Calculated properties

## a parallel bilayer of H-MoTe2 sliding from AbA BcB to AbA CaC stacking, at -4% biaxial strain, sites lettered from the bottom, anions in capitals
optB86b-vdW results
remark: the same calculation in r2SCAN+rVV10 missed its lab check; sensitive to the choice of valence shells
shear domain wall width (Frenkel-Kontorova model): 4.06 nm